Simulation summary

formula	symmetry	theory	result
KCuTe2	P4/nmm	r2SCAN, from the optical spectrum	plasma energy of the free electrons 5.07 eV
BaCrO3	P4/mmm	r2SCAN+rVV10	magnetic moment 0.00 μB per atom
BiPdTe	P3m1	r2SCAN+rVV10	highest plasma frequency of any direction 6.24 eV
Mg2Pt3Al	P4/mmm	r2SCAN, from the Fermi surface	mean plasma frequency 5.97 eV